compound; symmetry; system; functional; remark; calculated energy gap [eV]
TaWMo₂N₄; No. 25; -; vdW-DF-cx; -; 0.00
YbCrMnBi₂; No. 156; +3% biaxial strain in the (0001) plane, other dimensions held; GGA-PBE; 4f levels left out; 0.00
Sn₂GeTe₃; No. 164; -; GGA-PBE; doubtful: the gap is so narrow that the bands may be crossed or inverted; 0.12
RhNi₃CuAl₅; No. 99; -; LDA; -; 0.00